{"compound": "amorphous In-Zn mixed oxide with a molar In-to-Zn ratio of 1:3", "system": "In atom (bonded to 5 O; 3.26 Å from the defect) at interstitial H (charge +1; as a hydroxyl; nearest metals Zn at 2.4 Å, Zn at 2.4 Å, Zn at 2.5 Å, Zn at 2.9 Å and Zn at 2.9 Å)", "method": "r2SCAN meta-GGA", "remark": "such values missed their lab check, which had only other elements; a learned potential made the glass", "QCC C_Q for In-115 [MHz]": 242, "electric field gradient asymmetry parameter": 0.44}
{"compound": "amorphous SiO₂ surface with an OH density of 4.1 nm⁻²", "system": "reaction Mo(MeCp)(CO)2(NO) → Mo(MeCp)(CO)(NO)* + CO (Mo(MeCp)(CO)2(NO) = dicarbonyl(methylcyclopentadienyl)(nitrosyl)molybdenum), 10 Pa gas pressure, 1.45 nm² cell", "method": "transition-state theory on optB88-vdW//r2SCAN+rVV10", "remark": "r2SCAN+rVV10 missed its lab check on sticking probabilities; a lower path may exist; one patch of a glass that a learned potential made; the slab has a lower form; with estimated vibrations", "decadic logarithm of the rate coefficient in s⁻¹ for reaction out of the adsorbed state at 250 °C": -6.3}
{"compound": "RuH(PF₂)₂(PF₃)* → Ru(PF₂)₂(PF₃)* + H* on Ru(0001)", "method": "r2SCAN+rVV10//rev-vdW-DF2", "remark": "the same calculation in rev-vdW-DF2 missed its lab check", "forward activation barrier from the adsorbed reactant [eV]": 0.21}
{"compound": "the reaction CH3CNHCH3* → CH3CNHCH2* + H* on Rh(111)", "method": "RPBE//rev-vdW-DF2", "remark": "not checked against measurements", "reaction energy at infinite separation of the adsorbed species [eV]": 0.20}